* Mg$_2$CdTe$_3$ in Cc: HSE06 maximum directional lattice thermal conductivity κ$_{lat}$ at T = 300 K (BTE with HSE06 force constants) 5.80 W/(m·K)
* beta-B2O3 in Cmc21: HSE06 maximum directional lattice thermal conductivity κ$_{lat}$ at T = 300 K (BTE with HSE06 force constants) 128.08 W/(m·K)
* Cu2MgSiSe2S2 in C2: HSE06 maximum directional lattice thermal conductivity κ$_{lat}$ at T = 300 K (BTE with HSE06 force constants) 4.48 W/(m·K)
* In$_2$AlN$_3$ in Cmc2$_1$: HSE06 maximum directional lattice thermal conductivity κ$_{lat}$ at T = 300 K (BTE with HSE06 force constants) 56.32 W/(m·K), HSE06 isotope effect P = κ$_{pure}$/κ$_{nat}$ − 1 on the lattice thermal conductivity at 300 K 0.57 %